{"formula": "Al2O3(0001) (α phase, clean surface)", "case": "B atom (bonded to 3 H, and to O of the surface) of intact adsorbed BH3, areal coverage of 0.73 per square nanometer", "xc": "HSE06 ΔSCF on r2SCAN+rVV10 geometries", "remark": "its lab check passed, but had no case like this", "B 1s BE (vs. E_vac of the adsorbate-free surface, one-point calibration to experiment) [eV]": 194.59}
{"formula": "clean monoclinic HfO2(001) slab", "case": "B atom (in BH4; bonded to 4 H, and to Hf of the surface) of reacted B2H6 (split into BH2 (on Hf and O) and BH4 (on Hf)), areal coverage of 0.95 per square nanometer", "xc": "r2SCAN ΔSCF on r2SCAN+rVV10 geometries", "remark": "its lab check passed, but had no case like this; the surface is metastable, as it has a lower form; other products may be lower", "B 1s BE (vs. E_vac of the adsorbate-free surface, one-point calibration to experiment) [eV]": 194.24}
{"formula": "hydroxyl-covered MgO(111) bearing 13.1 bridge-bonded OH per nm²", "case": "B atom (bonded to 3 Cl, and to O of the surface) of intact adsorbed BCl3, areal coverage of 1.09 per square nanometer", "xc": "r2SCAN ΔSCF on r2SCAN+rVV10 geometries", "remark": "its lab check passed, but had no case like this; a bond of the surface opens", "B 1s BE (vs. E_vac of the adsorbate-free surface, one-point calibration to experiment) [eV]": 195.39}